Computed values

MgCd2SnO4 in Imm2 was studied in DFT-r2SCAN, where its volume equals 17.0 Å³ per atom.

Within DFT-r2SCAN, orthorhombic Ca2MnO3 in Immm, #71 (uniaxial strain ∥ [010]: +1.2%) is found to have a lattice parameter a of 3.290 angstrom, a lattice constant b of 4.775 angstrom, a c lattice constant of 9.848 angstrom, a ρ_calc of 3.930 g/cm³, an average nearest-neighbour interatomic distance of 2.285 angstrom and a minimum first-shell coordination distance d_min of O of 2.256 angstrom.